Simulation summary

BaCdPt [P4/nmm], +1.2% biaxial strain in the (001) plane by AM05 → density of electronic states g(E) within roughly 0.2 eV on either side of the Fermi level 0.311 states/eV per atom
Bi3InAu2 [P4/mmm] by PBEsol (remark: doubtful) → density of electronic states g(E) within roughly 0.2 eV on either side of the Fermi level 0.456 states/eV per atom
Al6W2Ti [C222], at 12 GPa by HSE06 → theoretical VBM–CBM gap 0.00 eV
In2Eu [Imma], on the lattice of EuCd2 by r2SCAN → density of electronic states g(E) within roughly 0.4 eV on either side of the Fermi level 1.254 states/eV per atom, spin polarization around the Fermi energy 68.75 %, largest on-site spin moment 6.610 μB
In3HgZn2Ba6 [Immm], +4.5% shear strain between [010] and [100] by rev-vdW-DF2 → theoretical VBM–CBM gap 0.00 eV
Ga3ZnFe4 [R-3m], -2.4% uniaxial strain along [1-100], other dimensions held by HISS → theoretical VBM–CBM gap 0.00 eV
AgEuTeF [P4/nmm] by SevenNet-l3i5 (machine-learned potential) → lowest zone-center optical phonon frequency (negative if imaginary) 43.60 cm-1
AlGa6N2Sb5 [Cm] by r2SCAN → ΔH_f -0.05 eV per atom
Hf3ZrS2Se6 [P3m1] by r²SCAN+D3(BJ) → hole effective mass m_h* harmonically averaged over directions 0.297 m₀
Ni4Fe3Si [I4/mmm] by PBEsol → density of electronic states g(E) within roughly 0.2 eV on either side of the Fermi level 0.791 states/eV per atom, spin polarization around the Fermi energy -32.89 %, Hill-averaged shear modulus G_H 89.97 GPa, isotropic Young's modulus in the Voigt–Reuss–Hill (VRH) scheme 236.0 GPa, C11 261.6 GPa, C12 183.6 GPa
Nb6Re [R-3] by PBEsol+DMFT → maximum long-time d-shell magnetic moment in the paramagnetic phase 0.074 μB, maximum short-time (τ = 0) d-shell moment 1.730 μB, ratio of the quasiparticle effective mass to the band mass 1.090
niobium diboride [P6_3/mmc], on the lattice of WB2 by PBEsol → B_0 368 GPa
Sc3BiTe5Se [P21/m] by GLLB-SC → electron band mass 0.65 m₀
RhIr3La2Ge4 [P-4m2], at 20 GPa by MGGAC (remark: doubtful: the k-mesh, or the interpolation on it, may be too coarse) → density of electronic states g(E) within roughly 0.2 eV on either side of the Fermi level 0.520 states/eV per atom
RhBa3C3N3 [P6_3/m], -0.8% uniaxial strain along [11-20] by PBEsol → electron band mass 0.74 m₀
Ti4MgCaO10 [Amm2] by DD-r²SCANH → theoretical E_g^dir 6.165 eV